r2SCAN run on diamond-cubic Ge in #227, Asᵢ defect, charge -1 finished: As–Ge distance to the 2 nearest Ge neighbors = 2.38 Å, distance between As and its 3rd closest Ge neighbor = 2.40 Å, As–Ge distance (4th nearest Ge atom) = 3.08 Å, As–Ge distance (5th nearest Ge atom) = 3.13 Å, As–Ge distance (6th nearest Ge atom) = 3.20 Å
r2SCAN run on SiO2 on Si(001) under 1.5% biaxial compression, Si dangling bond (backed by three Si, a model of the Pb1 centre) near the interface, 1.0 Å into the Si from interface 1 (remark: one site in one model; the same calculation in HSE06 failed its lab check) finished: effective correlation energy U for defect charge q = 0 = 0.91 eV
r2SCAN-D4/SMD//B3LYP-D4 run on aqueous reaction of H₂SO₄ with Si(NH₂)₂F–NHSiH₃ (a molecular model of silicon nitride) to cleave the Si–N linkage, 3 further explicit waters, etchant at 1 mol/L, its parts already together, associative path (remark: this method missed its lab check; in ωB97M-V/SMD it lies below a neighboring minimum, so is no barrier from that side) finished: ΔG of TS2 vs. separated reactants (H transfer, 25 °C) = -41.4 kJ/mol, free energy of the third activated complex (H transfer) relative to the sum of the individual reactant free energies at 25 °C = -58.7 kJ/mol, relative Gibbs energy of TS5 (H transfer, 25 °C, separated reactants = 0) = -76.1 kJ/mol
TASK on r2SCAN+rVV10 geometries run on 2H-MoSe2 (P63/mmc) with P on 2.08% of the Se sites (6.7×10²⁰ cm⁻³), bulk layered crystal, periodic array of neutral dopants, at the undoped r2SCAN+rVV10 lattice, no spin-orbit coupling (remark: not checked against measurements) finished: spectral weight of the band crossing E_F after unfolding = 69 %, relative P weight in the band's Fermi-surface states = 6.5 %, projection of the pristine host band onto the atom the dopant replaces, at the Fermi surface = 0.5 %
a mean-field microkinetic model on r2SCAN+rVV10//rev-vdW-DF2 (worse than guessing on published processes) run on Ir thermal ALD on Ir(111) with Ir(C₂H₄)₂(acac) as precursor and O₂ as co-reactant, doses: 10 Pa for 2 s then 100 Pa for 10 s, with 5 s purges, acac: acetylacetonate (remark: this model missed its lab check; the model has no sink for the precursor's carbon, so any that stays limits growth; no sign that the precursor is stable) finished: upper temperature limit of the ALD window (scanned from 50 to 400 °C) = 400 °C
rev-vdW-DF2//r2SCAN+rVV10 run on clean Ru(0001) surface, reaction [C4H9N]H* + HfCp(NMe2)3 → [C4H9N]Hf(C5H5)(NMe2)2* + HNMe2 (HfCp(NMe2)3 = (cyclopentadienyl)tris(dimethylamido)hafnium) at a full inhibitor layer of butylamine (bound by BuNH2 → C4H10N* + ½ H2; 2.5 per nm²), 1.57 nm² cell (remark: not checked against measurements; an unconfirmed saddle) finished: TS energy relative to separated reactants = 0.66 eV, activation barrier relative to the adsorbed state = 1.39 eV
r2SCAN + T-matrix and Boltzmann transport run on GaInZnO₄ in #160, Pt_In defect, ordered model, charge +1, no free-carrier scattering, 1e20 defects/cm³ (remark: this method missed its lab check on dopants that give free carriers; the defect's scattering is probably a little low; the real, disordered material conducts heat much less well) finished: mean defect scattering rate of 0.5 THz phonons = 0.014 ns⁻¹, mean defect scattering rate of 1 THz phonons = 0.20 ns⁻¹, mean defect scattering rate of 1.5 THz phonons = 1.0 ns⁻¹, mean defect scattering rate of 2 THz phonons = 3.4 ns⁻¹, mean defect scattering rate of 3 THz phonons = 39 ns⁻¹, mean defect scattering rate of 4 THz phonons = 28 ns⁻¹
r2SCAN run on H at an interstitial site in amorphous In-Zn oxide (In:Zn = 1:1 at. ratio), charge +1, as a hydroxyl whose O is bonded to Zn at 2.03 Å, In at 2.27 Å, In at 2.55 Å, with the next O 1.62 Å from H (remark: a learned potential made the glass; this method's wavenumbers just missed their lab check) finished: ν_O-H (harmonic) = 3104 cm⁻¹, d(O–H) = 0.993 Å, Bader charge of the hydrogen atom = 0.61 e